We ran SevenNet-0 (machine-learned potential) on HfVN₂ (space group P4/mmm) and found that its bulk modulus B0 is 287 GPa.

We ran RPBE on Cu2InGaO4 (space group P-3m1) and found that its bulk modulus B0 is 111 GPa.

We ran PET-OMat-S (machine-learned potential) on NiPdSi (space group F-43m) and found that its bulk modulus B0 is 158 GPa.

We ran PET-OMat-S (machine-learned potential) on Y₄Sc₂InBN₈ (space group Pm) and found that its bulk modulus B0 is 115 GPa.

When KTlCl2 (space group P-3m1) is calculated with DFT-PBEsol, the bulk modulus B0 is 21 GPa.

We ran SevenNet-0 (machine-learned potential) on Cu3Au-type ScPt₃ and found that its bulk modulus B0 is 175 GPa.

We ran MACE-MPA-0 (machine-learned potential) on MnHg₂Ga₂ (space group Fmmm) (remark: not the ground state) and found that its bulk modulus B0 is 49 GPa.

When Li3PSeS3 (space group Ama2) is calculated with MACE-MPA-0+D3(BJ) (machine-learned potential), the bulk modulus B0 is 34 GPa.

When Al4PAs3 (space group Pmm2) is calculated with GFN1-xTB (tight binding), the bulk modulus B0 is 69 GPa.

When InGaAlSb₃ (space group P3m1) is calculated with DFT-PBEsol, the bulk modulus B0 is 48 GPa.

We ran DFT-PBE on CdSe (space group P3₂21) and found that its bulk modulus B0 is 36 GPa. Experiment gives CdSe (P63mc) a bulk modulus of 53 GPa.

When CoAgAl₂ (space group P4/mmm) is calculated with DFT-PBEsol, the bulk modulus B0 is 138 GPa.

We ran DFT-PBEsol on Sc6InN7 (space group C2/m) and found that its bulk modulus B0 is 208 GPa.

We ran DFT (LDA) on ordered Sn₀.₅Ge₀.₂₅Si₀.₂₅ (space group P-4m2) and found that its bulk modulus B0 is 61 GPa.

When LiTi₂Te₄ (space group Fd-3m) is calculated with MACE-MPA-0 (machine-learned potential), the bulk modulus B0 is 42 GPa.

When Na (space group Im-3m) is calculated with DFT-r2SCAN, the bulk modulus B0 is 8 GPa. Experimentally, Na (Im-3m) has a bulk modulus of 7 GPa.